Simulation summary

formula, system, method, remark, QCC C_Q for In-115 [MHz]
amorphous InGaZnO4, "In atom (bonded to 5 O at 2.05 to 2.42 Å), defect-free, quenched sample 6", LAK on r2SCAN geometries, "such values missed their lab check, which had only other elements; a learned potential made the glass", 228